DFT results

When a substrate-free ZrO2 film with a thickness of 6 cation layers, cut parallel to the (100) plane of the polar Pca21 crystal (c as the polar axis, adsorbate-free 1×2 supercell of area 51 Å² containing 2 Lu_Zr and 1 V_O, dopants in the first cation layer from the surface) is calculated with PBEsol on r2SCAN+rVV10 geometries (remark: not checked against measurements; the doped film is only metastable), the solution energy of lutetium for host + bixbyite Lu2O3 → Lu-doped host + monoclinic ZrO2 is 0.215 eV per Lu and the change in the vacuum level difference across the slab relative to the undoped slab (surface closer to the dopants minus surface farther away) is -0.53 eV.
When layered hexagonal AlN alloyed with Zn and Zr (16.7% and 16.7% of the cation sublattice, respectively), flat layers imposed (in-plane lattice fixed to that of wurtzite (0001) at -2% biaxial strain, one Al32Zn8Zr8N48 special quasirandom structure) is calculated with HSE06 on r2SCAN+rVV10 geometries (remark: this method missed its lab check), the theoretical E_gap (counting any defect levels) is 2.20 eV.
When the band of the C-H stretch of CH3 bonded to In and Mo (the lower in wavenumber of 2 such; one mode per cell) at the reacting site after the step InMe3 → InMe2* + Me* on uncovered (110) face of molybdenum (simulation cell of 1.1 nm²) is calculated with GGA-PBEsol (remark: not checked against measurements; the product may have lower forms), the per-cell infrared absorption intensity for light polarized normal to the surface is 1.8 km/mol.
We ran r2SCAN+rVV10 on Li on Al's site in Al4Sb3As in P-43m (an ordered alloy) and found that its Q_Bader(Li), q = 0 is 0.86 e, its Q_Bader(Li), q = -1 is 0.85 e and its Q_Bader(Li), q = -2 is 0.84 e.
We ran ωB97X-D3(BJ) on the gas-phase protolysis WH2Cp2 + PH3 → WH2(PH2)Cp + CpH and found that its length of the reacting W–C bond in the first reactant is 2.22 Å, its MBO of the reacting W–C bond in reactant 1 is 2.46, its atomic charge of W in the first reactant from Hirshfeld population analysis is 0.17 e, its R_H–P (reacting bond in reactant 2) is 1.42 Å and its Mayer bond order of the reacting H-P bond in the second reactant is 0.98.
We ran r²SCAN on substitutional C on the Si site at the Si-core 90° Shockley partial in the basal plane of silicon carbide in P63mc (4H polytype, Burgers vector 1/3⟨1-100⟩, line along ⟨11-20⟩, glide plane (0001), core structure: glide set, with the single-period reconstruction, one defect per 12.3 Å of line) (remark: not checked against measurements) and found that its Fermi level above the bulk VBM at which the defect at the core changes between charge states +2 and +1 is 0.71 eV and its Fermi level above the bulk VBM at which the defect at the core changes between charge states +1 and 0 is 1.21 eV.
When HCOOH(ads) → CHOH(ads) + O(ads) on Ir(211) at a F precoverage of 12.8 nm⁻² (A = 1.09 nm²) is calculated with r2SCAN+rVV10//rev-vdW-DF2 (remark: not checked against measurements; the layer rearranges into a higher form than its reference, and a lower one may exist), the reaction energy E_rxn, non-interacting separate adsorbates is 0.87 eV.
We ran r2SCAN+rVV10//rev-vdW-DF2 on SiH2Cl2* → SiH2Cl* + Cl* on O-precovered, Si-terminated tetragonal WSi2(112) (12.9 O/nm²) (A = 1.24 nm²) (remark: the same calculation in rev-vdW-DF2 missed its lab check on clean surfaces' barriers; the surface itself rearranges; the barrier may be too high, as the path starts above the reactants' lowest state; the layer rearranges into a higher form than its reference, and a lower one may exist; may include a further rebuilding of the surface) and found that its activation energy from the adsorbed reactant is 2.41 eV and its reverse activation energy relative to the separately adsorbed products is 2.75 eV.
We ran optB88-vdW on rev-vdW-DF2 geometries on an ordered monolayer of the phosphonic acid C11H26NO3P (R-PO(OH)2 → RPO3H* + ½ H2, R = 11-aminoundecyl) on clean Ni(111) single-crystal surface (3.85 molecules per square nanometre, with 1 in the computational cell) (remark: not checked against measurements; noisy by about 0.05 eV) and found that its bare-substrate work function is 5.39 eV.
We ran rev-vdW-DF2 on Al(CH3CH(CH2)CH3)3Cl* → Al(CH3CH(CH2)CH3)3* + Cl* on the Al-terminated RuAl(100) surface (remark: this method puts whole depositions too far uphill) and found that its reaction energy E_rxn, non-interacting separate adsorbates is -0.09 eV.
When N on O's site near the interface of SiO2 on the polar faces of Al0.25Ga0.75N (2.2 Å into the amorphous SiO2 from interface 1, the metal face, (0001), of Al0.25Ga0.75N against SiO2, at a site bonded to 2 Si) is calculated with r²SCAN (remark: one site in one model; shallow levels aren't counted; includes a wider rearrangement of the stack), the stable charge state q at E_F = E_V (Al0.25Ga0.75N) is 2 e and the favored charge state under n-type-limit conditions, E_F = E_C of Al0.25Ga0.75N is -1 e.
We ran DD-PBE0 on HSE06 geometries on the (Va_Zn–Ag_Zn) defect complex in zinc oxide (charge +1, spin 1, about C1 symmetry, nucleus: Zn with 4 O at 1.94 to 2.02 Å, 3.97 Å from the atom with the most spin) (remark: the ground state is unsure; the isotropic part lacks core polarization) and found that its isotropic hyperfine coupling constant of ⁶⁷Zn is -10.6 MHz and its ⁶⁷Zn anisotropic hyperfine constant b (A∥ = a + 2b) is -1.07 MHz.
When vanadium trialuminide in I4/mmm (D022 structure, shear on the (001) plane in the [110] direction, remaining stresses relaxed to zero) is calculated with r²SCAN (remark: run without spin, though a magnetic state lies lower at the highest stress; past the first instability in r2SCAN), the minimum acoustic wave modulus ρv_min² (21% shear strain) is 16.3 GPa.
When [Sn(C6H5O7)(OH)2(H2O)]⁻ dissolved in water (octahedral, singlet, ligand bound by 1 alcohol O and 2 carboxyl O, protonated at carboxyl O; ligand, in any protonation state: citrate) is calculated with B3LYP-D4/C-PCM with no outer waters, the Sn–O_alcohol distance to the ligand is 2.053 Å, the minimum Sn–O_carboxyl bond distance is 2.117 Å, the d_max(Sn–O_carboxyl) is 2.146 Å, the Sn–OH distance is 2.009 Å and the Sn–O(H2O) bond length is 2.263 Å.
When the band of the O-C stretch of CH3 bonded to O (mixed with the Si-O stretch of O bonded to C and Si; 3 modes per cell) at the reacting site after the step O-H* + Si(nPr)(OMe)3 → O-Si(OMe)3* + C3H8 on a-SiO2 surface at a coverage of 4.1 OH/nm² (simulation cell of 1.5 nm²) is calculated with r2SCAN+rVV10 (remark: not checked against measurements; one small patch, and a learned potential made the glass; the product may have lower forms), the per-cell infrared absorption intensity for light polarized normal to the surface is 210 km/mol.
We ran ωB97X-D3(BJ) on gaseous Mo(SiH3NC(CH3)3)((CH3)3CN)(SiH3)Cl2 and found that its molecular dipole moment is 5.21 D.
When the reaction Ru(C6H6)(tmm)* → Ru(cyclo[CCHCHCHCHCH])(tmm)* + H* on Ru(0001) precovered with 10.1 O per nm² (1.59 nm² cell, tmm: trimethylenemethane) is calculated with rev-vdW-DF2 (remark: this method missed its lab check on clean surfaces' barriers; any barrier to entering the layer is left out), the apparent activation barrier, referenced to the gas-phase reactant is -0.11 eV.
When the first transition state in the aqueous cleavage of the Si-B bond of SiH2(OH)-BH3⁻ (a cluster model of boron-doped silicon) by acid hydrolysis with H3O⁺ (3 further explicit waters, etchant at 1 mol/L, direct path with no adduct; at this point: H transfer) is calculated with B3LYP-D4/C-PCM, the Si–B_LG distance (LG: leaving group) is 2.001 Å and the magnitude of the imaginary wavenumber is 320 1/cm.
When niobium nitride in Fm-3m (pure shear stress on the (111) plane in the [1-10] direction) is calculated with GGA-PBEsol (remark: in r2SCAN the structure is unstable, or nearly so, even before it's strained), the shear component of the Cauchy stress at an imposed shear strain of 12.2% is 13.1 GPa and the shear component of the Cauchy stress at an imposed shear strain of 14% is 13.5 GPa.
When an unsupported (100) nanosheet of 6 cation layers taken from the Pbcn polymorph of TiO2 (isostructural with α-PbO2) (reference cell for hkl: 4.5 × 5.5 × 4.9 Å, adsorbate loading per face: 1 HF per 27 Å²) is calculated with r2SCAN on r2SCAN+rVV10 geometries (remark: not checked against measurements; these methods wrongly put other TiO2 phases below rutile), the formation energy from bulk rutile (P42/mnm) and free HF molecules at 0 K is 63.0 meV per cation and the bulk transformation energy from rutile (P42/mnm) to the polymorph from which the slab was cut is -19.5 meV per cation.
We ran HSE on S on O's site next to interstitial Cu in monoclinic HfO2 in P21/c (charge 0, spin 1/2, on the O site with 3 Hf at a mean 2.08 Å, about C1 symmetry, nucleus: Hf with 7 O at 2.03 to 2.29 Å, 4.4 Å from the atom with the most spin) (remark: hardly checked against measurements for such a metal; this charge is never the stable one; the orbital term is left out, and may be large; the isotropic part lacks core polarization) and found that its A_iso(¹⁷⁷Hf) is 41.8 MHz and its ¹⁷⁷Hf anisotropic hyperfine parameter b (A∥ = a + 2b) is 1.19 MHz.
When the gas-phase oxidative addition Ru(CH3)Cp(CO) + CH3OH → RuH(CH3O)(CH3)Cp(CO) is calculated with PW6B95-D3(BJ)//ωB97X-D3(BJ) (remark: the same calculation in ωB97M-V missed its lab check on activation energies), the enthalpic barrier at 298 K from infinitely separated reactants along the singlet reaction path is 37.2 kJ/mol.
When interstitial Cr (Cr_i) diffusion in titanium in P63/mmc is calculated with RPBE on r2SCAN geometries (remark: the same calculation in r2SCAN missed its lab check; a lower path may be missing), the highest saddle-point energy relative to the substitutional solute is 1.44 eV.
When the recoil ejection of SiCl2 from the surface of non-crystalline Si3N4 with NH2 and NH, rearranged, then with added HCl at an areal density of 6.9 nm⁻² (SiCl2 with 2 Si-N bonds to the surface given a translational kick straight out along the normal, its Si starting 4.09 Å under the highest atom, in a 1.16 nm² cell at 0 K) is calculated with r²SCAN (remark: a learned potential made the glass), the mean silicon-nitrogen bond length to the surface before the kick is 1.71 Å, the mean Si–Cl bond distance within the group prior to the kick is 2.05 Å, the total Bader charge of the group before recoil is 1.47 e, the initial Bader charge of the Si recoil atom is 2.98 e and the average QTAIM charge of the N atoms directly bonded to it before the impulse is -2.01 e.